InGa3P2As2 (Pmm2), neutral V(Ga) (next to 2 As and 2 P), in-plane biaxial strain of +1%, (001)-oriented ({001} in the tetragonal setting), supercell size 32 atoms, elemental reference states by MACE-MPA-0 (machine-learned potential) => formation energy 2.6 eV